DFT results

At the rVV10 level, Lu2BrClI4 (Pm) shows a polycrystalline shear modulus in the Voigt-Reuss-Hill approximation of 7.53 GPa, a Young's modulus (Voigt–Reuss–Hill average) of 19.67 GPa, a max. Γ phonon freq. (computed cell) of 209.6 cm-1, an enthalpy of mixing ΔH_mix from the P21/m end members LuBrI2 and LuClI2 of 3.999 meV per atom and a ν_H of 0.306.
According to PET-MAD-S 1.6 (machine-learned potential), RbK2Nb3O9 (P3m1, no. 156) has a polycrystalline shear modulus in the Voigt-Reuss-Hill approximation of 34.59 GPa, a Young's modulus (Voigt–Reuss–Hill average) of 93.24 GPa, a max. Γ phonon freq. (computed cell) of 817.9 cm-1, an enthalpy of mixing ΔH_mix from the R3m end members KNbO3 and RbNbO3 of 2.013 meV per atom, a ν_H of 0.348 and an isotropic aggregate V_P of 5.512 km s⁻¹.
According to DFT-PBEsol, Rb3LuBr5Cl (P1) has a polycrystalline shear modulus in the Voigt-Reuss-Hill approximation of 4.81 GPa, a Young's modulus (Voigt–Reuss–Hill average) of 12.83 GPa, a max. Γ phonon freq. (computed cell) of 242.1 cm-1, an enthalpy of mixing ΔH_mix from the R-3 end members Rb3LuCl6 and Rb3LuBr6 of -2.124 meV per atom, a ν_H of 0.335 and an isotropic aggregate V_P of 2.253 km s⁻¹.
At the PET-OMat-S (machine-learned potential) level, NaPSe2 (R-3m) shows a polycrystalline shear modulus in the Voigt-Reuss-Hill approximation of 25.95 GPa, a Young's modulus (Voigt–Reuss–Hill average) of 64.30 GPa, a C11 of 92.02 GPa, a C12 of 22.81 GPa, a C13 of 21.89 GPa and a C33 of 59.60 GPa.
According to DFT-PBEsol, Ba2BiNbO6 (C2/m, no. 12) has a polycrystalline shear modulus in the Voigt-Reuss-Hill approximation of 43.70 GPa, a Young's modulus (Voigt–Reuss–Hill average) of 118.1 GPa, a ν_H of 0.351, an isotropic aggregate V_P of 5.142 km s⁻¹ and a S-wave velocity of the polycrystalline material of 2.462 km s⁻¹.
According to EAM (force field), NiFe5 (P2/m, no. 10) has a polycrystalline shear modulus in the Voigt-Reuss-Hill approximation of 32.56 GPa, a Young's modulus (Voigt–Reuss–Hill average) of 89.76 GPa, a ν_H of 0.378, an isotropic aggregate V_P of 4.550 km s⁻¹, a S-wave velocity of the polycrystalline material of 2.014 km s⁻¹ and a θ_D from elastic constants of 298.5 K.
According to MACE-MPA-0+D3(BJ) (machine-learned potential), BeCdGeS4 (I-4) has a polycrystalline shear modulus in the Voigt-Reuss-Hill approximation of 24.88 GPa, a Young's modulus (Voigt–Reuss–Hill average) of 64.33 GPa, a C11 of 75.68 GPa, a C12 of 36.46 GPa, a C13 of 44.14 GPa and a C33 of 65.02 GPa.
At the PET-MAD-S 1.6 (machine-learned potential) level, HfPdGe (P63mc, no. 186) shows a polycrystalline shear modulus in the Voigt-Reuss-Hill approximation of 58.53 GPa, a Young's modulus (Voigt–Reuss–Hill average) of 155.1 GPa, a C11 of 243.0 GPa, a C12 of 156.5 GPa, a C13 of 88.66 GPa and a C33 of 199.9 GPa.
According to DFT-PBEsol, Ag4TiSe4 (I-42m, no. 121) has a polycrystalline shear modulus in the Voigt-Reuss-Hill approximation of 14.12 GPa, a Young's modulus (Voigt–Reuss–Hill average) of 38.91 GPa, a C11 of 79.88 GPa, a C12 of 44.91 GPa and a C13 of 43.78 GPa.
According to PET-OMAD-S (machine-learned potential), Mg4Hg2TeS5 (P1, no. 1) has a polycrystalline shear modulus in the Voigt-Reuss-Hill approximation of 15.17 GPa, a Young's modulus (Voigt–Reuss–Hill average) of 41.48 GPa, a max. Γ phonon freq. (computed cell) of 356.9 cm-1, an enthalpy of mixing ΔH_mix from the Cc end members Mg2HgTe3 and Mg2HgS3 of 25.07 meV per atom, a ν_H of 0.367 and an isotropic aggregate V_P of 4.061 km s⁻¹.
According to GAM, Mg6NPAs2 (Fm-3m) has a polycrystalline shear modulus in the Voigt-Reuss-Hill approximation of 39.10 GPa, a Young's modulus (Voigt–Reuss–Hill average) of 97.05 GPa, a C11 of 130.1 GPa, a C12 of 28.64 GPa, a C44 of 32.81 GPa and a ν_H of 0.241.
According to SevenNet-0 (machine-learned potential), Y5Zn (P4/mmm, no. 123) has a polycrystalline shear modulus in the Voigt-Reuss-Hill approximation of 6.69 GPa, a Young's modulus (Voigt–Reuss–Hill average) of 19.14 GPa, a C11 of 58.49 GPa, a C12 of 47.03 GPa, a C13 of 37.83 GPa and a C33 of 51.73 GPa.
At the DFT-PBEsol level, CaYB2O6 (R-3, no. 148) shows a polycrystalline shear modulus in the Voigt-Reuss-Hill approximation of 38.46 GPa, a Young's modulus (Voigt–Reuss–Hill average) of 102.3 GPa, a C11 of 183.6 GPa, a C12 of 84.60 GPa, a C13 of 74.58 GPa and a C33 of 107.7 GPa.
According to PET-OMAD-S (machine-learned potential), SrCaAuZn (Amm2, no. 38) has a polycrystalline shear modulus in the Voigt-Reuss-Hill approximation of 14.75 GPa, a Young's modulus (Voigt–Reuss–Hill average) of 38.90 GPa, a ν_H of 0.319, an isotropic aggregate V_P of 3.043 km s⁻¹, a S-wave velocity of the polycrystalline material of 1.571 km s⁻¹ and a θ_D from elastic constants of 174.4 K.
According to SevenNet-l3i5 (machine-learned potential), NaZnAsO4 (I-4, no. 82) has a polycrystalline shear modulus in the Voigt-Reuss-Hill approximation of 16.53 GPa, a Young's modulus (Voigt–Reuss–Hill average) of 43.20 GPa, a C11 of 66.10 GPa, a C12 of 30.77 GPa, a C13 of 31.84 GPa and a C33 of 35.42 GPa.
According to MACE-MPA-0+D3(BJ) (machine-learned potential), Cd2HgZn3Se6 (P3m1, no. 156) has a polycrystalline shear modulus in the Voigt-Reuss-Hill approximation of 15.78 GPa, a Young's modulus (Voigt–Reuss–Hill average) of 43.06 GPa, a C11 of 74.12 GPa, a C12 of 44.06 GPa, a C13 of 36.73 GPa and a C33 of 95.82 GPa.
According to SevenNet-l3i5 (machine-learned potential), Tl4GeBi2S (I-42m, no. 121) has a polycrystalline shear modulus in the Voigt-Reuss-Hill approximation of 4.40 GPa, a Young's modulus (Voigt–Reuss–Hill average) of 12.69 GPa, a C11 of 40.25 GPa, a C12 of 31.54 GPa, a C13 of 37.84 GPa and a C33 of 49.51 GPa.
According to MACE-MPA-0 (machine-learned potential), Ti2TaGe2Si4 (C222, no. 21) has a polycrystalline shear modulus in the Voigt-Reuss-Hill approximation of 119.2 GPa, a Young's modulus (Voigt–Reuss–Hill average) of 291.7 GPa, a ν_H of 0.224, an isotropic aggregate V_P of 7.071 km s⁻¹, a S-wave velocity of the polycrystalline material of 4.218 km s⁻¹ and a θ_D from elastic constants of 567.2 K.
According to PET-OMAD-S (machine-learned potential), RuRh2Al3 (P4/mmm) has a polycrystalline shear modulus in the Voigt-Reuss-Hill approximation of 108.8 GPa, a Young's modulus (Voigt–Reuss–Hill average) of 275.0 GPa, a C11 of 328.6 GPa, a C12 of 130.2 GPa, a C13 of 125.2 GPa and a C33 of 331.9 GPa.
According to DFT-PBEsol, Sr2NBr (R-3m, no. 166) has a polycrystalline shear modulus in the Voigt-Reuss-Hill approximation of 30.10 GPa, a Young's modulus (Voigt–Reuss–Hill average) of 75.31 GPa, a C11 of 95.75 GPa, a C12 of 30.55 GPa, a C13 of 27.77 GPa and a C33 of 90.66 GPa.
According to MACE-MPA-0 (machine-learned potential), ordered ThSi0.75Ge0.25Se (C2/m, no. 12) has a polycrystalline shear modulus in the Voigt-Reuss-Hill approximation of 52.35 GPa, a Young's modulus (Voigt–Reuss–Hill average) of 131.3 GPa, a max. Γ phonon freq. (computed cell) of 247.5 cm-1, a ν_H of 0.254, an isotropic aggregate V_P of 4.399 km s⁻¹ and a S-wave velocity of the polycrystalline material of 2.525 km s⁻¹.
At the PET-OMat-S (machine-learned potential) level, TiNiAs (P63/mmc, no. 194) shows a polycrystalline shear modulus in the Voigt-Reuss-Hill approximation of 51.90 GPa, a Young's modulus (Voigt–Reuss–Hill average) of 139.4 GPa, a C11 of 270.0 GPa, a C12 of 142.2 GPa, a C13 of 120.6 GPa and a C33 of 138.2 GPa.
At the PET-OMat-S (machine-learned potential) level, Ta5NbN6 (P-62m) shows a polycrystalline shear modulus in the Voigt-Reuss-Hill approximation of 177.9 GPa, a Young's modulus (Voigt–Reuss–Hill average) of 455.7 GPa, a max. Γ phonon freq. (computed cell) of 633.6 cm-1, an enthalpy of mixing ΔH_mix from the P63/mmc end members NbN and TaN of -5.476 meV per atom, a ν_H of 0.281 and an isotropic aggregate V_P of 6.483 km s⁻¹.
According to SevenNet-0 (machine-learned potential), Cr2FeCo3Ga2C2 (Fmmm, no. 69) has a polycrystalline shear modulus in the Voigt-Reuss-Hill approximation of 63.05 GPa, a Young's modulus (Voigt–Reuss–Hill average) of 170.5 GPa, a max. Γ phonon freq. (computed cell) of 610.6 cm-1, an enthalpy of mixing ΔH_mix from the P4/mmm end members CrCo2GaC and CrFe2GaC of -0.338 meV per atom, a ν_H of 0.352 and an isotropic aggregate V_P of 6.010 km s⁻¹.
At the DFT-PBEsol level, InAlBAs3 (Cm, no. 8) shows a polycrystalline shear modulus in the Voigt-Reuss-Hill approximation of 44.73 GPa, a Young's modulus (Voigt–Reuss–Hill average) of 112.8 GPa, a ν_H of 0.260, a Vickers hardness (empirical model) of 6.754 GPa and an isotropic aggregate V_P of 5.246 km s⁻¹.
According to PET-OMat-S (machine-learned potential), Al2AsBi (C222, no. 21) has a polycrystalline shear modulus in the Voigt-Reuss-Hill approximation of 30.86 GPa, a Young's modulus (Voigt–Reuss–Hill average) of 76.59 GPa, a ν_H of 0.241, an isotropic aggregate V_P of 4.251 km s⁻¹, a S-wave velocity of the polycrystalline material of 2.483 km s⁻¹ and a θ_D from elastic constants of 269.9 K.
According to DFT-PBEsol, HfGeO4 (I41/a) has a polycrystalline shear modulus in the Voigt-Reuss-Hill approximation of 99.53 GPa, a Young's modulus (Voigt–Reuss–Hill average) of 261.8 GPa, a C11 of 434.9 GPa, a C12 of 179.1 GPa, a C13 of 141.9 GPa and a C33 of 348.9 GPa.
At the rigid-ion Morse (force field) level, MgSc2SnO6 (R3, no. 146) shows a polycrystalline shear modulus in the Voigt-Reuss-Hill approximation of 87.51 GPa, a Young's modulus (Voigt–Reuss–Hill average) of 225.7 GPa, a C11 of 305.4 GPa, a C12 of 128.6 GPa, a C13 of 117.2 GPa and a C33 of 274.8 GPa.
At the rVV10 level, TiZr2Se3S3 (P1) shows a polycrystalline shear modulus in the Voigt-Reuss-Hill approximation of 23.15 GPa, a Young's modulus (Voigt–Reuss–Hill average) of 57.56 GPa and a ν_H of 0.243.
According to DFT-PBEsol, Cs2ZrBrCl5 (Cm, no. 8) has a polycrystalline shear modulus in the Voigt-Reuss-Hill approximation of 6.02 GPa, a Young's modulus (Voigt–Reuss–Hill average) of 15.53 GPa, a max. Γ phonon freq. (computed cell) of 310.5 cm-1, an enthalpy of mixing ΔH_mix from the P-3m1 end members Cs2ZrCl6 and Cs2ZrBr6 of 2.448 meV per atom, a ν_H of 0.291 and an isotropic aggregate V_P of 2.365 km s⁻¹.
At the DFT (r2SCAN) level, Mn3Pt2 (P4/mmm, no. 123) (remark: not the ground state; doubtful) shows a polycrystalline shear modulus in the Voigt-Reuss-Hill approximation of 66.77 GPa, a Young's modulus (Voigt–Reuss–Hill average) of 173.9 GPa, a C11 of 239.3 GPa, a C12 of 88.94 GPa, a C13 of 129.4 GPa and a C33 of 160.1 GPa.
According to SevenNet-l3i5 (machine-learned potential), Li5PS (P4/mmm) has a polycrystalline shear modulus in the Voigt-Reuss-Hill approximation of 35.10 GPa, a Young's modulus (Voigt–Reuss–Hill average) of 85.58 GPa, a C11 of 112.8 GPa, a C12 of 11.24 GPa, a C13 of 33.55 GPa and a C33 of 76.22 GPa.